Calculated properties

With LDA, we obtain for tetragonal Cu1 O1 Te1 Y1 in P4/nmm (remark: without LO-TO splitting) an ω_max(Γ) of 503 cm⁻¹. With HSE06, we obtain for tetragonal As1 Mg4 P2 Rb1 in P4/mmm a unit-cell edge length a of 4.392 Å, a unit-cell edge length c of 10.45 Å, a theoretical density of 2.632 g cm⁻³ and an average nearest-neighbor distance ⟨dNN⟩ of 2.724 Å.